First-principles data

[r²SCAN shifted to the HSE06 gap] tetragonal AlBiO₃ in #140: ordinary refractive index at 589 nm = 2.63, refractive index at 589 nm for light polarized along c = 2.61
[r²SCAN] tetragonal CaMg₂Pd₉ in #123: resistivity–mean free path product along the worst axis = 14.1 ×10⁻¹⁶ Ω m²
[r²SCAN] hafnon (HfO₄Si): ΔE(VB1–VB2) = 0.18 eV
[r²SCAN] orthorhombic AuN₂Zr₄ in #63: interband ε_2 at 3 eV = 11, interband ε_2 at 5 eV = 7.9
[r²SCAN] Ta6VMo5 in Immm: ΔH_f = -0.18 eV/atom
[r²SCAN] hexagonal CuSe₇SnY₃ in #173: bulk modulus B_0 = 54 GPa
[r²SCAN+U shifted to the HSE06 gap] LiSr4Mo3O12 in Im-3m: α_direct at λ = 589 nm = 0.00 per μm, η_max of an ideal 0.5 μm thick solar cell (direct transitions only) = 8.6 %
[r²SCAN] rhombohedral Cu₂Sr₂Zn₁₅ in #166: CIE L* = 86, redness (a*) = -1, CIE b* = 0.00, C*_ab = 1